DFT results

compound  symmetry  case  functional  remark  result
ordered Ta0.5Nb0.5Au4  Cmmm, No. 65  -  r²SCAN+SOC  -  mean density of states in a window of roughly ±0.2 eV centred on EF 0.433 states/eV per atom
In2GaTe2Se  P-3m1, No. 164  (11-20)-plane biaxial strain: +1.5%  r²SCAN+SOC  doubtful  mean density of states in a window of roughly ±0.2 eV centred on EF 0.411 states/eV per atom
CaCd3Zn  I4mm, No. 107  -  DFT-PBEsol  -  mean density of states in a window of roughly ±0.2 eV centred on EF 0.467 states/eV per atom; ħω_p (directional average) 6.924 eV; unscreened plasma energy in the basal plane 6.895 eV; direction-averaged ρλ 9.895 10⁻¹⁶ Ω m²; product of resistivity and electron mean free path in the ab plane 9.845 10⁻¹⁶ Ω m²; ρ0λ along c 9.996 10⁻¹⁶ Ω m²
EuGe2-type BaSi2  -  -  DFT-PBEsol  -  mean density of states in a window of roughly ±0.2 eV centred on EF 0.380 states/eV per atom; average vF 5.870 10⁵ m/s
Au2ZnSnS3Te  Cm, No. 8  -  DFT-r2SCAN  -  mean density of states in a window of roughly ±0.2 eV centred on EF 0.102 states/eV per atom
ScHf5  P-62m  -  DFT-HSE06  -  mean density of states in a window of roughly ±0.2 eV centred on EF 0.470 states/eV per atom
NiAs-type SnCu  P63/mmc  -  DFT-HSE06  -  mean density of states in a window of roughly ±0.2 eV centred on EF 0.256 states/eV per atom; average vF 14.35 10⁵ m/s
AgZnGaAl2  I4mm, No. 107  cell parameters taken from MgZnGaAl2  PBEsol+D3  -  mean density of states in a window of roughly ±0.2 eV centred on EF 0.308 states/eV per atom
L12 TiPd3  Pm-3m, No. 221  -  DFT (LDA)  -  mean density of states in a window of roughly ±0.2 eV centred on EF 0.613 states/eV per atom; average vF 1.986 10⁵ m/s
W3Al5  Pmmm  on the lattice of Nb3Al5  DFT-r2SCAN  -  mean density of states in a window of roughly ±0.2 eV centred on EF 0.656 states/eV per atom
Ir7Al  Fm-3m, No. 225  -  optB86b-vdW  -  mean density of states in a window of roughly ±0.2 eV centred on EF 0.790 states/eV per atom; modulus of rigidity (Hill average) 196.6 GPa; aggregate Young's modulus Y (VRH) 492.8 GPa; elastic constant C11 524.8 GPa; elastic constant C12 236.6 GPa; elastic constant C44 242.1 GPa
BaIr  R-3m, No. 166  P = 8 GPa  DFT-r2SCAN  doubtful  mean density of states in a window of roughly ±0.2 eV centred on EF 0.662 states/eV per atom
TaCu3  Pm-3m, No. 221  -  WC  -  mean density of states in a window of roughly ±0.2 eV centred on EF 1.505 states/eV per atom; average vF 2.394 10⁵ m/s
Hf3Si  Pm-3m  on the lattice of Ti3Si  DFT (LDA)  -  mean density of states in a window of roughly ±0.2 eV centred on EF 0.812 states/eV per atom; average vF 4.744 10⁵ m/s
Zr2GaS4  P2/m, No. 10  -  DFT-HSE06  -  mean density of states in a window of roughly ±0.2 eV centred on EF 0.303 states/eV per atom
VIr  Pmma, No. 51  cell parameters taken from CrIr  r²SCAN+SOC  -  mean density of states in a window of roughly ±0.2 eV centred on EF 1.159 states/eV per atom; average vF 2.907 10⁵ m/s
TiPt5  Cmmm, No. 65  -  PBEsol+SOC  -  mean density of states in a window of roughly ±0.2 eV centred on EF 0.790 states/eV per atom
Mg2Hf4CN  P-3m1, No. 164  cell parameters taken from Mg2Ti4CN  DFT-r2SCAN  -  mean density of states in a window of roughly ±0.2 eV centred on EF 0.612 states/eV per atom
MgScPtAg  F-43m, No. 216  -  DFT-HSE06  -  mean density of states in a window of roughly ±0.2 eV centred on EF 0.465 states/eV per atom; average vF 7.493 10⁵ m/s
Ti2MoS5Se  P3m1  -  rVV10  -  mean density of states in a window of roughly ±0.2 eV centred on EF 0.324 states/eV per atom; modulus of rigidity (Hill average) 29.96 GPa; aggregate Young's modulus Y (VRH) 73.61 GPa; elastic constant C11 140.0 GPa; elastic constant C12 27.28 GPa; elastic constant C13 17.05 GPa
ordered Mg0.5Cd0.5Y  P4mm, No. 99  -  WC  -  mean density of states in a window of roughly ±0.2 eV centred on EF 1.143 states/eV per atom; average vF 3.305 10⁵ m/s
Sn3Se4Te2  P-3m1  -  DFT-PBEsol  -  mean density of states in a window of roughly ±0.2 eV centred on EF 0.248 states/eV per atom
RuIr5  Cmmm  +2% biaxial strain in the (001) plane  DFT-r2SCAN  -  mean density of states in a window of roughly ±0.2 eV centred on EF 0.871 states/eV per atom; ΔE vs. the undeformed cell 22.19 meV/atom; average in-plane normal stress (+ tensile, − compressive) 12.20 GPa
Nb2Ta4Mo3  P-3m1  on the lattice of Nb2W4Mo3  DFT-HSE06  -  mean density of states in a window of roughly ±0.2 eV centred on EF 0.749 states/eV per atom